DFT results

RbTlNiCl6 (space group P312) | DFT-HSE06 | largest absolute integrated magnetization in any Ni atomic sphere 1.70 Bohr magnetons
Rb3K3FeBr8 (space group C2/m) | DFT-HSE06 | largest absolute integrated magnetization in any Fe atomic sphere 3.69 Bohr magnetons